r2SCAN run on Pd4PtInP [P4/mmm] finished: formation energy = -0.58 eV atom⁻¹